* MgCdZnSe3 (Imm2), (010) surface, 4.2 Å thick film: PBEsol+D3 E_vac − E_CBM 3.5 eV
* In4Se3S, Ga substituting for In (site 1 of 4) in a sheet, 25% Ga: r2SCAN (remark: doubtful) E_vac − E_CBM 4.2 eV
* BeZn3S4 (I-42m), (100) surface, 13.1 Å thick film: r²SCAN+rVV10 E_vac − E_CBM 5.0 eV
* BeGeN2, (110) film, about 7 Å thick (on the ordered crystal's own axes), with Mg for the outermost Be: HSE06 E_vac − E_CBM 2.6 eV
* HgZn2S3 (R3m), (11-20) surface, 5.8 Å thick film: HSE06 E_vac − E_CBM 3.7 eV
* CuPS (Pnma), (010) surface, 3.5 Å thick film: r2SCAN E_vac − E_CBM 4.0 eV
* CsSrBr3 (R3c), (11-20) surface, 16.7 Å film: r2SCAN E_vac − E_CBM 2.0 eV
* KNa2P (Pmmn), (010) surface, 16.0 Å thick film: r²SCAN+D3(BJ) E_vac − E_CBM 1.9 eV
* SrSiAs2, film with its surfaces parallel to the (110) planes, ≈10-Å-thick layer with the outermost As substituted by Sb, indices in the ordered crystal's lattice basis: PBEsol E_vac − E_CBM 3.5 eV
* Pb2CdSeTe2 (P3m1), (11-20) surface, 4.4 Å thick film: WC E_vac − E_CBM 3.9 eV
* MgZn2O3, film with its surfaces parallel to the (10-10) planes, film thickness ~10 Å, {211}-oriented with respect to the parent cubic axes: HSE06+D3(BJ) E_vac − E_CBM 5.0 eV
* BaAg2GeS4 (I222), (001) surface, 8.0 Å thick film: r2SCAN E_vac − E_CBM 3.3 eV
* AuSnSbTe3 (P2_1/m), (010) surface, 8.6 Å thick film: PBEsol E_vac − E_CBM 4.1 eV
* In2GaAlTe4 (I-42m), (100) surface, 16.6 Å thick film: HSE06 (remark: doubtful: the cells may differ in a second way, such as a distortion that only some of them made, so their differences needn't come from the stated change) E_vac − E_CBM 4.7 eV
* LiMgCl2Br (P2_1/m), (100) surface, 12.5 Å thick film: r²SCAN+rVV10 E_vac − E_CBM 2.0 eV
* Cd6S2Se3Te (P31m), (10-10) surface, 19.3 Å film: rSCAN E_vac − E_CBM 4.4 eV
* Bi3GaO6 (P2_1/c), (001) surface, 16.2 Å thick film: HISS+SOC (remark: doubtful: the cells may differ in a second way, such as a distortion that only some of them made, so their differences needn't come from the stated change) E_vac − E_CBM 2.8 eV
* InGa4AsSb4 (Cm), (010) surface, 6.5 Å thick film: r2SCAN E_vac − E_CBM 4.6 eV
* SrSnS3 (R-3), (11-20) surface, 6.8 Å thick film: PBEsol E_vac − E_CBM 4.6 eV
* Pb2SnS2Se (P-3m1), (11-20) surface, 8.4 Å thick film: LDA E_vac − E_CBM 3.8 eV
* Cd4SSe2Te (I-42m), (100) surface, 6.1 Å thick film: PBEsol E_vac − E_CBM 3.8 eV
* Sr2CaBN3 (P4/mmm), (110) surface, 5.2 Å thick film: PBEsol E_vac − E_CBM 1.7 eV
* ZrS3, 2D sheet: SCAN E_vac − E_CBM 4.8 eV
* Rb2CaBr4 (C2/m), (100) surface, 12.2 Å thick film: HISS E_vac − E_CBM 1.4 eV